Calculated properties

## Pt4Pd5In4 (P-1, #2), Vac_Pt^0 center (site 1 of 2), 26-atom host supercell, chemical potentials taken from the elemental phases
optB88-vdW results
remark: doubtful: it includes the strain energy of another functional's geometry
defect formation enthalpy ΔHf: 0.7 eV

## In4Se3S, Sb_Se center (site 3 of 3) in a sheet, on 1 of 12 sublattice sites
r²SCAN results
cell parameter a: 4.039 Å
b-axis lattice constant: 6.996 Å
z_max − z_min of the atomic positions: 5.416 Å
mean distance between the dopant and its 3 nearest neighbours: 2.764 Å
relative change in area per atom: 2.148 %